{"compound": "bare Co(0001)", "system": "ordered monolayer of the alkyne C12H5F17 (R-C≡CH → RCC* + ½ H2, R = 1H,1H,2H,2H-perfluorodecyl), 3.17 molecules per nm², 1 per cell", "method": "rev-vdW-DF2", "remark": "not checked against measurements", "average reaction energy per adsorbate (uncoated surface and gas as reference, negative = favourable) [eV]": -2.83, "grafting energy per unit area from the vapour onto the ungrafted surface (negative = favourable) [eV/nm²]": -9.0, "work function of the bare surface [eV]": 5.23}
{"compound": "gaseous SnF2", "system": "name: tin difluoride", "method": "binary-encounter-Bethe (BEB) theory on G0W0 levels//ωB97X-D3(BJ)", "remark": "not checked against measurements", "total ionization cross section at an incident electron energy of 100 eV [Å²]": 5.93, "total ionization cross section at an incident electron energy of 200 eV [Å²]": 5.09, "total ionization cross section at an incident electron energy of 500 eV [Å²]": 3.21, "total ionization cross section at an incident electron energy of 1000 eV [Å²]": 2.00}